Relaxed structures from a DFT study of these cases:
- interstitial Cl in TiAlN2 (I41/amd)
- a neutral Al vacancy in TiAlN2 (I41/amd); reconstructed, with one Ti atom moved from its own site to a site of Al
- Cl trapped at a vacancy of Al in TiAlN2 (I41/amd)
- a neutral N vacancy in TiAlN2 (I41/amd)
- Cl trapped at a vacancy of N in TiAlN2 (I41/amd)
- a neutral Ti vacancy in TiAlN2 (I41/amd); reconstructed, with one Al atom moved from its own site to a site of Ti
- Cl trapped at a vacancy of Ti in TiAlN2 (I41/amd)
- Cl migration by the interstitial mechanism in TiAlN2 (I41/amd); at rest Cl takes a site of N and pushes that atom out

They can include metastable forms, forms that only their symmetry keeps from distorting, and reference structures, such as a clean host or a free molecule. Many lattices were held, and may come from another functional. Learned potentials proposed many of the starting structures, and made any amorphous part.

A supercell (32 Al, 1 Cl, 64 N and 32 Ti atoms), relaxed in r2SCAN:
129
Lattice="-8.3154 -8.3154 0 8.3154 -8.3154 0 0 8.3154 8.3222" pbc="T T T"
Al -2.097 -10.41 0.005
Al 2.097 -10.409 0.005
Ti -0.001 -8.349 0.02
Al -2.088 -6.236 0.018
Al 2.088 -6.236 0.018
Ti -4.152 -4.16 0.001
Ti 4.152 -4.16 0.001
Ti 0 -4.133 0.044
N -2.09 -12.469 0.091
N 2.09 -12.468 0.091
N -6.233 -8.315 0.109
N -2.074 -8.321 0.119
N 2.074 -8.321 0.119
N 6.233 -8.316 0.109
N -2.076 -4.157 0.112
N 2.076 -4.157 0.112
Ti 0.002 -14.288 1.838
N -6.226 -6.228 1.943
N 6.227 -6.228 1.943
N -2.082 -10.393 1.976
N 2.082 -10.393 1.976
N -2.085 -6.229 1.983
N 2.085 -6.229 1.983
Ti 0.001 -2.262 2.029
N -2.076 -2.071 1.972
N 2.076 -2.071 1.972
N 0 -12.351 2.103
Ti 0 -10.375 2.068
Al -5.986 -8.308 2.072
Al -2.08 -8.316 2.088
Al 2.08 -8.317 2.088
Al 5.985 -8.308 2.073
Ti -4.13 -6.21 2.066
Ti 0 -6.225 2.11
Ti 4.129 -6.209 2.066
Al -2.112 -4.17 2.085
Al 2.112 -4.17 2.085
Al -6.201 -4.132 2.077
Al 6.202 -4.133 2.077
Ti -4.171 -2.101 2.09
Ti 4.171 -2.102 2.09
N -4.101 -8.312 2.185
N 0 -8.306 2.196
N 4.101 -8.312 2.184
N -4.154 -4.155 2.183
N 0 -4.206 2.21
N 4.154 -4.155 2.183
Cl -0.003 0.067 2.229
N -0.001 2.576 3.78
N -2.118 -0.033 4.049
N 2.117 -0.033 4.048
N -2.087 -8.309 4.061
N 2.087 -8.309 4.061
N -2.093 -4.163 4.056
N 2.092 -4.163 4.056
N -6.198 -4.118 4.055
N 6.198 -4.118 4.055
Al 0 -12.273 4.155
Al -4.151 -8.297 4.18
Al 0 -8.317 4.162
Al 4.151 -8.297 4.181
Ti -2.079 -6.235 4.16
Ti 2.079 -6.235 4.16
Al -4.181 -4.175 4.166
Al 0 -4.164 4.177
Al 4.181 -4.176 4.166
Ti -6.197 -2.063 4.16
Ti -2.12 -2.092 4.16
Ti 2.12 -2.092 4.16
Ti 6.196 -2.063 4.16
Ti -1.992 2.072 4.194
Ti 1.993 2.072 4.194
N 0 -10.356 4.266
N -4.203 -6.231 4.254
N 0 -6.24 4.269
N 4.204 -6.231 4.254
N -4.16 -2.078 4.269
N 0 -2.123 4.264
N 4.16 -2.078 4.269
Al -0.001 -0.234 4.469
N 0 1.579 4.708
N 0 -8.316 6.099
N -4.169 -4.16 6.141
N 0 -4.159 6.124
N 4.169 -4.16 6.141
N -4.157 -0.003 6.138
N 4.156 -0.003 6.138
N 0 4.147 6.138
Al 0 -6.211 6.202
Ti -6.233 -4.164 6.231
Ti -2.106 -4.166 6.232
Ti 2.106 -4.166 6.233
Ti 6.232 -4.164 6.231
Al -4.165 -2.091 6.247
Al 4.164 -2.091 6.247
Ti -6.226 0.003 6.248
Ti 6.226 0.003 6.249
Al -4.138 2.082 6.237
Al 4.138 2.082 6.237
Al 0 6.226 6.241
N -2.108 -6.236 6.33
N 2.107 -6.236 6.329
Al 0 -2.161 6.3
N -6.237 -2.083 6.344
N 6.237 -2.083 6.344
N 0 -0.189 6.31
Ti -2.101 -0.02 6.281
Ti 2.101 -0.02 6.28
N -2.101 -2.102 6.353
N 2.101 -2.102 6.353
N -2.091 2.071 6.381
Al 0 2.148 6.437
N 2.091 2.071 6.381
Ti 0 -8.305 8.146
N 0 -6.239 8.107
N -4.163 -2.077 8.22
N 4.163 -2.077 8.22
N -4.154 2.074 8.218
N 4.154 2.074 8.218
N 0 6.246 8.2
Ti 0 -4.157 8.297
Al -6.227 -2.075 8.319
N 0 -2.088 8.258
Al 6.227 -2.075 8.319
Ti -4.138 -0.003 8.292
Ti 4.138 -0.003 8.292
Al -6.199 2.079 8.291
N 0 2.062 8.29
Al 6.199 2.079 8.292

A supercell (32 Al, 1 Cl, 64 N and 32 Ti atoms), relaxed in r2SCAN:
129
Lattice="-8.3154 -8.3154 0 8.3154 -8.3154 0 0 8.3154 8.3222" pbc="T T T"
Ti -4.17 -8.317 0.01
Ti 4.17 -8.317 0.01
Al -2.098 -6.245 0.025
Al 2.098 -6.244 0.025
Ti 0 0.014 0.02
N -2.076 -12.467 0.079
N 2.076 -12.467 0.078
Ti 0 -8.394 0.101
N -6.243 -8.313 0.102
N -2.081 -8.328 0.12
N 2.082 -8.329 0.12
N 6.244 -8.313 0.102
N -2.072 -4.163 0.121
N 2.073 -4.163 0.121
Ti 0 -4.143 0.188
Ti 0.001 -14.527 1.896
N 0 -12.401 2.01
N -2.086 -10.382 1.969
N 2.087 -10.383 1.969
Ti 0.001 -10.32 1.998
N -6.232 -6.223 1.95
N -2.093 -6.243 1.986
N 2.093 -6.243 1.986
N 6.233 -6.223 1.95
Al -6.193 -4.148 2.046
Al 6.195 -4.148 2.047
N -2.072 -2.072 1.972
N 2.073 -2.072 1.972
Al -2.108 -8.315 2.089
Al 2.109 -8.315 2.089
Ti -4.157 -6.25 2.062
Ti 0 -6.249 2.109
Ti 4.157 -6.25 2.062
Al -2.115 -4.156 2.089
Al 2.115 -4.156 2.089
Ti -4.145 -2.063 2.084
Ti 0 -2.067 2.057
Ti 4.146 -2.063 2.084
Al -2.065 0.014 2.087
Al 2.065 0.014 2.087
N -4.169 -8.312 2.183
N 0.001 -8.294 2.22
N 4.169 -8.312 2.183
N -4.154 -4.155 2.165
N 0 -4.155 2.219
N 4.155 -4.155 2.165
N 0.001 0.028 2.198
N 0 2.608 3.786
Al 0.003 -12.219 3.858
N -2.086 -4.161 4.047
N 2.086 -4.161 4.047
N -6.194 -4.108 4.043
N 6.195 -4.109 4.043
Al -4.182 -8.294 4.15
N -2.093 -8.309 4.059
N 2.094 -8.309 4.06
Al 4.183 -8.294 4.15
Al -4.158 -4.175 4.128
Al 4.159 -4.175 4.128
N -2.099 -0.026 4.067
N 2.1 -0.027 4.068
Al 0 -8.296 4.155
Ti -2.078 -6.235 4.158
Ti 2.078 -6.235 4.158
Al 0 -4.148 4.161
Ti -6.182 -2.064 4.159
Ti -2.11 -2.087 4.155
Ti 2.111 -2.087 4.154
Ti 6.183 -2.065 4.158
Al 0 -0.173 4.181
Ti -1.996 2.083 4.197
Ti 1.997 2.083 4.197
N 0.001 -10.357 4.275
N -4.199 -6.232 4.253
N 0 -6.234 4.271
N 4.199 -6.232 4.253
N -4.151 -2.074 4.265
N 0 -2.11 4.264
N 4.151 -2.074 4.265
N 0 1.614 4.702
N 0 -8.265 6.127
N -4.103 -4.16 6.116
N 0 -4.16 6.121
N 4.101 -4.16 6.116
N -4.16 -0.007 6.134
N 4.161 -0.007 6.134
Cl -0.002 4.066 6.111
Al 0 -6.231 6.218
Ti -2.099 -4.164 6.227
Ti 2.099 -4.164 6.226
Al -4.144 -2.053 6.241
Al 4.144 -2.053 6.241
Ti -6.205 0.019 6.238
Ti 6.205 0.02 6.237
Al -4.161 2.038 6.236
Al 4.162 2.039 6.237
Al 0 -10.158 6.252
N -2.101 -6.239 6.331
N 2.101 -6.239 6.331
Ti -6.032 -4.172 6.26
Ti 6.029 -4.173 6.262
N -6.247 -2.084 6.341
N -2.101 -2.095 6.345
Al 0 -2.115 6.253
N 2.101 -2.094 6.345
N 6.248 -2.084 6.341
N 0 -0.167 6.258
Ti -2.117 -0.038 6.253
Ti 2.117 -0.038 6.254
N -2.11 2.054 6.387
N 2.11 2.054 6.387
Al 0 1.731 6.492
N 0 -6.229 8.148
N -4.168 -2.082 8.212
N 0 -2.107 8.215
N 4.169 -2.082 8.211
N -4.17 2.076 8.219
N 4.17 2.076 8.219
N 0 6.231 8.203
Al -2.104 -6.23 8.297
Al 2.104 -6.23 8.296
Ti -4.162 -4.162 8.297
Ti 4.164 -4.162 8.296
Ti 0 -4.136 8.281
Al -6.231 -2.079 8.32
Al -2.113 -2.089 8.32
Al 2.114 -2.09 8.32
Al 6.232 -2.078 8.32
N 0.001 2.069 8.306

A supercell (32 Al, 1 Cl, 64 N and 32 Ti atoms), relaxed in r2SCAN:
129
Lattice="-8.3154 -8.3154 0 8.3154 -8.3154 0 0 8.3154 8.3222" pbc="T T T"
Ti 0 -16.616 0.004
Ti 0 -12.473 0.006
Al -6.224 -10.388 0.003
Al -2.09 -10.394 0
Al 2.091 -10.395 0
Al 6.225 -10.388 0.003
Ti -4.156 -8.312 0.012
Ti 4.156 -8.312 0.012
Al -2.095 -6.232 0.026
Al 2.096 -6.231 0.026
N -2.065 -12.469 0.099
N 2.066 -12.469 0.098
Ti 0.001 -8.356 0.057
N -6.233 -8.313 0.097
N -2.075 -8.318 0.114
N 2.076 -8.318 0.114
N 6.233 -8.313 0.096
N -2.076 -4.153 0.132
N 2.078 -4.154 0.132
Ti 0.001 -4.137 0.259
Ti 0 -14.593 1.908
N -2.075 -10.392 1.975
Ti 0.001 -10.371 2.041
N 2.076 -10.393 1.976
N -6.232 -6.24 1.957
N -2.092 -6.238 1.989
N 2.093 -6.237 1.989
N 6.233 -6.241 1.957
N -2.085 -2.083 1.979
N 2.086 -2.083 1.979
N 0 -12.487 2.13
Ti -4.151 -10.386 2.084
Ti 4.152 -10.386 2.084
Al -2.089 -8.314 2.086
Al 2.09 -8.314 2.086
Ti -4.155 -6.243 2.066
Ti 0 -6.229 2.104
Ti 4.156 -6.243 2.066
Al -6.211 -4.166 2.07
Al -2.134 -4.154 2.101
Al 2.135 -4.154 2.101
Al 6.213 -4.166 2.071
Ti 0 -2.108 2.057
N 0 -0.058 2.098
Al -2.078 -0.007 2.078
Al 2.079 -0.006 2.078
N -4.156 -8.315 2.178
N 0.001 -8.313 2.196
N 4.156 -8.315 2.178
N -4.166 -4.158 2.178
N 4.167 -4.158 2.178
N 0 -4.168 2.268
N 0 1.599 3.817
Al 0.001 -12.302 3.972
Al -4.18 -8.297 4.147
N -2.087 -8.31 4.058
Al 0 -8.288 4.143
N 2.088 -8.309 4.058
Al 4.181 -8.297 4.147
Al -4.158 -4.175 4.139
N -2.092 -4.161 4.061
N 2.093 -4.161 4.06
Al 4.159 -4.175 4.139
N -6.214 -4.122 4.06
N 6.215 -4.123 4.06
Al 0 -0.199 4.131
N -2.115 -0.039 4.055
N 2.115 -0.039 4.056
Ti -2.078 -6.236 4.163
Ti 2.079 -6.237 4.162
Al 0 -4.153 4.186
Ti -6.198 -2.066 4.167
Ti -2.117 -2.09 4.16
Ti 2.118 -2.089 4.159
Ti 6.199 -2.067 4.167
Ti -1.996 2.086 4.203
Ti 1.997 2.086 4.204
N 0 -10.361 4.279
N -4.199 -6.242 4.256
N 0 -6.231 4.274
N 4.199 -6.242 4.256
N -4.155 -2.078 4.267
N 0 -2.112 4.269
N 4.156 -2.078 4.267
N 0 2.604 4.751
N 0 -8.241 6.121
N -4.095 -4.157 6.123
N 0 -4.155 6.141
N 4.094 -4.157 6.122
N -4.149 0.002 6.137
N 0 -0.031 6.139
N 4.15 0.002 6.137
Al 0 -6.218 6.223
Ti -2.096 -4.16 6.244
Ti 2.096 -4.16 6.242
Al -4.136 -2.036 6.246
Al 4.136 -2.035 6.246
Ti -6.197 0.029 6.236
Ti -2.096 -0.003 6.231
Ti 2.096 -0.003 6.232
Ti 6.198 0.029 6.235
Al -4.163 2.043 6.24
Al 4.163 2.043 6.24
Al 0.001 -10.102 6.257
N -2.102 -6.232 6.336
N 2.102 -6.233 6.336
Ti -6.02 -4.161 6.266
Ti 6.019 -4.161 6.267
N -6.217 -2.059 6.35
N -2.078 -2.074 6.344
Al 0 -2.1 6.25
N 2.079 -2.074 6.344
N 6.218 -2.059 6.349
Cl -0.001 4.344 6.292
Al -0.001 1.847 6.437
N -2.109 2.083 6.387
N 2.111 2.083 6.387
N 0 -6.23 8.152
N -4.148 -2.075 8.217
N 0 -2.083 8.214
N 4.149 -2.075 8.217
N -4.168 2.08 8.223
N 4.169 2.08 8.223
N 0 6.262 8.239
Ti -4.147 -4.154 8.305
Ti 4.149 -4.154 8.304
Al -6.21 2.081 8.304
N 0.001 2.078 8.287
Al 6.21 2.081 8.304

A supercell (32 Al, 1 Cl, 64 N and 32 Ti atoms), relaxed in r2SCAN:
129
Lattice="-8.3154 -8.3154 0 8.3154 -8.3154 0 0 8.3154 8.3222" pbc="T T T"
N -2.089 -12.468 0.003
Al -6.231 -10.383 0
Al 2.101 -10.398 0
Al 6.229 -10.354 0.011
Ti -8.306 -8.308 0.003
Ti -4.173 -8.318 0.002
Ti 0.01 -8.35 0.024
Al -2.094 -6.275 0.033
Al 2.093 -6.246 0.021
Ti 0.001 -4.135 0.01
N 2.09 -12.471 0.093
N -6.238 -8.314 0.101
N -2.081 -8.328 0.113
N 2.08 -8.321 0.113
N 6.236 -8.31 0.093
N 2.075 -4.155 0.113
N -2.08 -4.156 0.153
Al -2.056 -12.465 1.834
Ti -0.001 -14.513 1.904
N 6.227 -6.206 1.935
N -2.083 -10.408 1.973
N 2.085 -10.385 1.972
N -6.236 -6.226 1.952
N -2.091 -6.237 1.981
N 2.086 -6.237 1.984
N -2.074 -2.076 1.971
N 2.073 -2.076 1.975
Al 2.107 -12.465 2.052
N -0.006 -12.402 2.07
Ti 0.002 -10.365 2.053
Al -2.094 -8.298 2.068
Al 2.094 -8.314 2.075
Ti -4.16 -6.238 2.071
Ti 0 -6.242 2.107
Ti 4.155 -6.233 2.068
Al -2.083 -4.155 2.089
Al 2.048 -4.156 2.066
Ti -4.154 -2.076 2.086
Ti 0.001 -2.069 2.065
Ti 4.149 -2.081 2.09
Al -2.069 -0.008 2.065
Al 2.064 0.012 2.079
N -4.165 -8.313 2.182
N -0.001 -8.307 2.198
N 4.167 -8.311 2.179
N -4.156 -4.156 2.176
N -0.003 -4.154 2.188
N 4.148 -4.156 2.186
N -0.005 0.02 2.193
N -0.039 2.611 3.795
N 2.091 -8.305 4.05
N -2.089 -8.247 4.039
N -6.16 -4.117 4.046
N -2.093 -4.163 4.054
N 2.029 -4.164 4.052
Cl 6.17 -4.146 4.063
N -2.1 -0.085 4.05
N 2.094 -0.031 4.057
Ti -2.107 -10.176 4.196
Al 0.033 -8.3 4.164
Al 4.16 -8.307 4.16
Ti 2.053 -6.268 4.164
Ti -2.079 -6.244 4.158
Al -4.172 -4.178 4.154
Al -0.009 -4.151 4.153
Al 3.911 -4.186 4.168
Al -8.041 -3.942 4.161
Ti -2.11 -2.085 4.157
Ti 2.092 -2.065 4.161
Ti -6.168 -2.02 4.159
Al 0.026 -0.186 4.194
Al 4.098 0.037 4.161
Ti -1.975 1.872 4.22
Ti 1.989 2.052 4.19
N 0.005 -10.359 4.266
N -4.212 -6.236 4.254
N -0.004 -6.243 4.268
N 4.199 -6.236 4.257
N -4.151 -2.069 4.266
N -0.001 -2.12 4.259
N 4.156 -2.076 4.271
N 0.014 1.593 4.713
N 0.001 -8.314 6.127
N -4.165 -4.159 6.134
N -0.007 -4.16 6.115
N 4.166 -4.163 6.135
N -4.151 -0.001 6.137
N 4.15 0.001 6.136
N 0.007 4.155 6.141
Ti -2.092 -8.314 6.209
Al -0.005 -6.248 6.218
Ti -2.093 -4.164 6.227
Al -4.158 -2.081 6.244
Al 4.158 -2.089 6.245
N 0 -0.17 6.24
Ti -6.225 0.004 6.235
Ti -2.069 -0.022 6.245
Al -4.138 2.079 6.239
Al 4.135 2.074 6.234
Al 0.004 -10.367 6.258
N -2.101 -6.228 6.322
N 2.095 -6.235 6.335
Ti 2.067 -4.166 6.266
N -6.234 -2.079 6.348
N -2.101 -2.107 6.34
Al -0.002 -2.118 6.258
Ti 2.069 -0.02 6.261
Ti 2.091 4.155 6.269
N 2.097 -2.102 6.351
N 6.242 -2.081 6.363
N -2.085 2.069 6.401
Al 0.008 2.115 6.445
N 2.091 2.073 6.385
Ti -2.062 4.155 6.437
N 0 -6.236 8.142
N -4.165 -2.078 8.22
N 0.001 -2.096 8.234
N 4.163 -2.076 8.221
N -4.164 2.073 8.224
N 4.158 2.076 8.217
N 0.003 6.244 8.221
Ti 4.16 -4.16 8.316
Ti 0.025 -4.149 8.261
Al -2.1 -2.056 8.303
Ti 4.152 0 8.321
Al 6.207 2.047 8.273
Al -6.209 2.072 8.297
N 0.003 2.075 8.296
Ti 4.128 4.156 8.305

A supercell (31 Al, 1 Cl, 64 N and 32 Ti atoms), relaxed in r2SCAN:
128
Lattice="-8.3154 -8.3154 0 8.3154 -8.3154 0 0 8.3154 8.3222" pbc="T T T"
Ti -0.005 -12.471 0.006
Ti 6.127 -10.394 0.012
Ti -0.005 -8.316 0.006
Ti 8.286 -8.338 0.003
Al 2.105 -6.263 0.001
Al 6.201 -6.252 0.007
Al -6.21 -6.208 0.001
Al -2.115 -6.22 0.007
Ti -0.03 -4.133 0.003
N -2.084 -12.477 0.096
N 2.076 -12.437 0.107
Ti 4.174 -12.275 0.072
Ti 4.174 -8.511 0.071
N 2.076 -8.35 0.107
N -6.234 -8.312 0.089
N -2.084 -8.31 0.096
N 6.226 -8.252 0.131
N -2.09 -4.219 0.131
N 2.081 -4.16 0.089
Cl 4.26 -10.392 1.528
Ti -4.141 -10.394 2.05
N -2.094 -10.394 1.952
N -2.069 -6.26 1.997
N -6.244 -6.246 1.983
N 2.071 -6.226 1.983
N 6.247 -6.212 1.997
Ti 0.053 -2.078 2.017
N 2.105 -2.078 1.969
Ti 0.007 -14.541 2.067
Ti -0.05 -10.394 2.056
N 1.906 -10.393 2.075
Al 2.121 -8.37 2.094
Al -6.243 -8.304 2.065
Al -2.074 -8.298 2.073
Ti -4.166 -6.273 2.082
Ti 0.007 -6.246 2.067
Ti 4.15 -6.199 2.081
Al -2.097 -4.153 2.124
Al 2.072 -4.167 2.065
Al 6.242 -4.174 2.073
Al -6.195 -4.102 2.095
Al -2.097 -0.003 2.124
N -0.013 -12.48 2.176
N -4.158 -8.329 2.169
N -0.013 -8.307 2.176
N 4.167 -8.109 2.23
N -4.149 -4.362 2.23
N 0.018 -4.174 2.173
N 4.158 -4.143 2.169
N -1.828 -2.079 2.191
N 0.018 0.018 2.173
Ti -2.065 -10.394 4.122
Al -4.156 -8.283 4.138
N -2.076 -8.313 4.053
N 2.076 -8.314 4.07
N -6.239 -4.157 4.07
N -2.071 -4.169 4.085
N 2.076 -4.157 4.05
Al 4.159 -4.189 4.138
N 6.24 -4.159 4.053
Al -4.155 -4.106 4.138
Al -4.155 -0.051 4.139
N -2.071 0.013 4.085
N 2.076 0.001 4.05
N 0.018 -10.394 4.244
Al 0.006 -8.312 4.154
Ti -6.23 -6.235 4.166
Ti -2.085 -6.245 4.174
Ti 2.085 -6.236 4.167
Ti 6.23 -6.227 4.174
Al -8.309 -4.159 4.154
Al -0.006 -4.16 4.152
Ti -6.214 -2.078 4.151
Ti -2.09 -2.078 4.184
N -0.003 -2.078 4.245
Ti 2.07 -2.078 4.155
N 4.153 -2.078 4.155
Al -0.006 0.003 4.152
N -4.158 -6.256 4.262
N 0 -6.241 4.259
N 4.158 -6.216 4.262
N 0 2.084 4.259
N -4.152 -2.078 4.358
Al 4.218 -2.079 5.974
N 0.001 -8.314 6.141
N -4.16 -4.188 6.145
N -0.005 -4.175 6.138
N 4.159 -4.183 6.111
N -4.16 0.032 6.145
N -0.005 0.019 6.138
N 4.159 0.027 6.111
N 0.001 4.158 6.14
Al 0.014 -10.393 6.226
Ti 2.084 -8.305 6.245
Ti -2.083 -4.159 6.25
Ti 2.071 -4.137 6.206
Ti 6.238 -4.136 6.248
Al -0.018 -2.078 6.229
N 6.284 -2.078 6.235
Ti -2.083 0.003 6.25
Ti 2.071 -0.02 6.207
Ti 6.237 -0.02 6.248
Ti 2.084 4.148 6.245
N -2.075 -6.244 6.342
Al -0.002 -6.235 6.252
N 2.072 -6.226 6.341
Al 4.157 -6.208 6.256
N -6.244 -2.078 6.333
Al -4.164 -2.078 6.258
N 1.95 -2.078 6.256
N -2.075 2.087 6.342
Al -0.002 2.079 6.252
N 2.072 2.07 6.341
Al 4.157 2.052 6.256
N -2.065 -2.078 6.352
N 3.999 -2.078 7.682
N 0.009 -6.231 8.227
N -4.161 -2.078 8.2
N -0.014 -2.078 8.216
N -4.17 2.102 8.24
N 0.009 2.075 8.227
N 4.145 2.057 8.24
N 0.051 6.237 8.21
Ti -4.158 -4.13 8.309
Al -6.23 -2.078 8.308
Al -2.07 -2.078 8.313
Al 2.065 -2.078 8.288
Ti -4.159 -0.026 8.309

A supercell (32 Al, 1 Cl, 63 N and 32 Ti atoms), relaxed in r2SCAN:
128
Lattice="-8.3154 -8.3154 0 8.3154 -8.3154 0 0 8.3154 8.3222" pbc="T T T"
Al -2.079 -14.541 0.002
Ti 0.01 -12.472 0.003
Al -6.218 -10.358 0
Al -2.08 -10.403 0.002
Al 2.059 -10.359 0
Al -6.257 -6.271 0
Al 2.098 -6.271 0
Ti 4.146 -4.157 0.003
N -2.079 -12.472 0.102
N 2.012 -12.472 0.125
N -2.08 -8.374 0.106
N -6.237 -8.315 0.112
N 2.078 -8.315 0.112
N 6.236 -8.255 0.106
Cl -2.08 -4.156 0.086
N 2.145 -4.157 0.125
N -2.079 -10.395 1.976
N 2.078 -10.394 1.976
N -6.237 -6.235 1.976
N -2.08 -6.232 1.956
N 2.078 -6.235 1.976
N 6.236 -6.234 1.976
N -2.079 -2.082 1.956
N 2.078 -2.079 1.976
Al -2.08 -12.472 2.072
Ti 0.002 -10.393 2.082
Ti 4.155 -10.392 2.08
Al -2.079 -8.346 2.096
Al 2.078 -8.315 2.091
Al 6.236 -8.283 2.096
Ti -4.161 -6.237 2.081
Ti 0.002 -6.237 2.081
Ti 4.155 -6.237 2.082
Al -6.257 -4.157 2.101
Al 2.099 -4.157 2.101
Ti 0.002 -2.077 2.08
Ti 4.154 -2.077 2.082
Al 2.078 0.001 2.091
Ti 0.002 2.079 2.083
N -0.002 -12.472 2.188
N -4.157 -8.315 2.184
N -0.002 -8.315 2.184
N 4.158 -8.315 2.184
N -4.135 -4.157 2.184
N -0.024 -4.157 2.184
N 4.158 -4.157 2.188
N -0.002 0.001 2.184
Al -2.08 -4.157 2.314
N 6.236 -4.157 4.01
N -2.079 -8.316 4.052
N 2.078 -8.315 4.056
Al -8.277 -4.157 4.149
N -6.231 -4.157 4.059
N -2.08 -4.157 4.142
N 2.072 -4.157 4.059
Al 4.118 -4.157 4.149
N -2.079 0.002 4.052
N 2.078 0.001 4.056
Ti 2.08 -10.384 4.161
Al 0.006 -8.316 4.161
Al 4.151 -8.313 4.161
Ti -2.08 -6.258 4.18
Ti 2.076 -6.246 4.161
Al -4.194 -4.157 4.182
Al 0.035 -4.157 4.182
Ti -2.079 -2.056 4.18
Ti 2.077 -2.068 4.161
Ti 6.236 -2.076 4.166
Al 0.006 0.002 4.161
Al 4.151 -0.001 4.161
Ti -2.079 2.078 4.166
Ti 2.08 2.07 4.161
N 0.002 -10.39 4.263
N -4.159 -6.235 4.267
N 0 -6.235 4.267
N 4.154 -6.24 4.263
N -4.159 -2.079 4.267
N 0 -2.079 4.267
N 4.154 -2.074 4.264
N 0.002 2.076 4.263
Ti 6.236 -4.157 6.034
N -0.004 -8.311 6.133
N -4.146 -4.157 6.146
N -0.013 -4.157 6.146
N 4.161 -4.157 6.116
N -4.155 -0.003 6.133
N -0.004 -0.003 6.133
N 4.161 0.005 6.133
N -0.005 4.158 6.116
Al -0.001 -10.39 6.237
Ti -2.079 -8.291 6.208
Ti 2.078 -8.315 6.239
Al 0.004 -6.232 6.242
Ti -2.079 -4.157 6.242
Al -4.163 -2.081 6.242
Al 0.004 -2.082 6.242
Al 4.157 -2.074 6.237
Ti -2.079 -0.023 6.208
Ti 2.078 0.001 6.239
Al -4.159 2.075 6.237
Al -0.001 2.076 6.237
Al 4.153 2.083 6.242
N -2.08 -6.23 6.349
Ti 2.079 -4.157 6.267
N -2.079 -2.084 6.349
N 6.236 -2.074 6.348
N -2.079 2.076 6.348
Ti 2.077 4.158 6.267
N 2.076 -6.237 6.35
N -6.235 -2.077 6.35
N 2.076 -2.077 6.35
N 2.081 2.078 6.35
N 0.004 -6.235 8.219
N -4.163 -2.079 8.219
N 0.004 -2.079 8.219
N 4.158 -2.076 8.213
N -4.157 2.078 8.213
N -0.001 2.078 8.213
N 4.152 2.08 8.219
N -0.002 6.239 8.213
Ti 3.941 -4.157 8.281
Al 6.236 -1.822 8.308
Ti -8.287 0.021 8.32
Ti -4.187 -0.019 8.32
Ti 0.028 -0.019 8.32
Ti 4.128 0.021 8.32
Al -2.079 1.824 8.308
Ti 0.215 4.158 8.282

A supercell (32 Al, 1 Cl, 64 N and 31 Ti atoms), relaxed in r2SCAN:
128
Lattice="-8.3154 -8.3154 0 8.3154 -8.3154 0 0 8.3154 8.3222" pbc="T T T"
Ti 0.007 -12.445 0.007
Al 2.103 -10.361 0.022
Ti -4.145 -8.315 0.026
N 2.066 -8.315 0.038
Al -6.266 -6.257 0.008
Al 2.103 -6.269 0.022
Ti 0.007 -4.184 0.007
Al 2.05 -2.057 0.008
N 2.081 -12.467 0.085
N -2.072 -12.435 0.056
N -6.291 -8.315 0.063
N -2.1 -8.315 0.14
N -2.072 -4.194 0.056
N 2.081 -4.163 0.085
Al -0.023 0.001 0.07
Ti 4.271 -8.315 0.193
N -2.09 -10.404 1.973
N 2.043 -10.436 1.993
Cl 5.724 -8.314 2.001
N -6.227 -6.206 1.987
N -2.09 -6.226 1.973
N 2.043 -6.193 1.993
N 6.31 -5.957 1.973
N -2.006 -2.357 1.973
N 2.089 -2.108 1.987
Al -2.108 -12.413 2.074
Al 2.107 -12.445 2.078
Ti -0.012 -10.438 2.062
Ti 4.279 -10.228 2.089
Al -6.234 -8.315 2.07
Al -2.08 -8.315 2.082
Al 1.821 -8.315 2.058
Ti 4.279 -6.401 2.088
Ti -4.175 -6.247 2.076
Ti -0.012 -6.192 2.062
Ti 8.282 -6.231 2.113
Al -2.108 -4.216 2.074
Al 2.107 -4.185 2.078
Ti -0.034 -2.082 2.113
Ti 4.14 -2.067 2.076
N 0.174 0.001 2.117
N 0.036 -12.467 2.18
N -4.182 -8.315 2.186
N -0.063 -8.315 2.184
N 0.036 -4.162 2.18
N 4.145 -4.17 2.169
N -4.17 -4.144 2.169
N 3.55 -8.315 2.254
N -2.088 -8.315 4.018
N -6.234 -4.151 4.077
N -2.079 -4.154 4.088
N 2.082 -4.163 4.077
Al 4.16 -4.18 4.142
N 6.236 -4.16 4.088
Al -4.155 -4.134 4.142
Ti -2.064 -2.038 4.11
Al -0.035 0.001 4.113
N 2.095 0.001 4.083
Ti -2.064 2.04 4.11
Al -0.004 -12.462 4.161
Ti 2.059 -10.386 4.173
Al -0.017 -8.315 4.179
N 1.965 -8.315 4.151
Al 4.148 -8.315 4.158
Ti -6.229 -6.231 4.157
Ti -2.09 -6.237 4.157
Ti 2.059 -6.244 4.172
Al -0.004 -4.167 4.161
Ti 2.086 -2.083 4.157
Ti 6.225 -2.077 4.158
Al 4.13 0.001 4.154
N -0.008 -10.404 4.26
N 4.155 -6.258 4.261
N -4.163 -6.23 4.26
N -0.008 -6.226 4.26
N -4.16 -2.056 4.261
N 0.007 -2.073 4.26
N 4.153 -2.084 4.26
N 0.007 2.074 4.26
N -2.03 0 4.352
Ti -2.108 -8.314 6.14
N -4.158 -4.156 6.141
N 0.002 -4.162 6.149
N 4.158 -4.158 6.141
N 4.155 0.001 6.15
N 0.002 4.164 6.149
N 0.001 -8.315 6.161
Ti 2.084 -8.315 6.221
Ti -6.228 -4.157 6.249
Ti -2.083 -4.167 6.245
Ti 2.087 -4.157 6.249
Ti 6.232 -4.147 6.245
Al -4.151 -2.065 6.241
Al -0.001 -2.08 6.241
N -4.18 0.001 6.166
N 0.023 0.001 6.157
Ti 2.052 0 6.233
Al -4.151 2.066 6.241
Al -0.001 2.082 6.241
Al -0.006 -10.368 6.258
Al -0.005 -6.261 6.258
N -2.082 -6.221 6.312
N 2.079 -6.237 6.338
N -6.237 -2.077 6.338
N -2.081 -2.077 6.34
N 2.087 -2.078 6.347
Al 4.16 -2.056 6.257
N 6.234 -2.093 6.312
Ti -2.065 0.001 6.337
N -2.081 2.078 6.34
N 2.087 2.079 6.347
Al 4.159 2.057 6.257
N 6.374 0.001 8.061
N 0.008 -6.295 8.238
N -4.167 -2.087 8.224
N -0.003 -2.077 8.216
N 4.187 -2.07 8.246
N -4.167 2.089 8.224
N -0.004 2.078 8.216
N 4.187 2.072 8.246
N 0.008 6.296 8.238
Al -2.02 -6.27 8.321
Ti -4.155 -4.156 8.313
Ti 4.16 -4.158 8.313
Al -2.09 -2.1 8.319
Ti -0.052 0.001 8.307
Al -2.09 2.101 8.32
Al -2.02 6.272 8.321
